Calculated properties

Experimentally, MnS2 (pyrite, Pa-3) has a Curie-Weiss temperature of -600 K. We ran r²SCAN+rVV10 on manganese disulfide [No. 12] and found that its paramagnetic Curie–Weiss temperature is 53 K.
We ran r2SCAN on Sc3Se [No. 62] and found that its lowest spin-wave speed c_min is 46 km s⁻¹.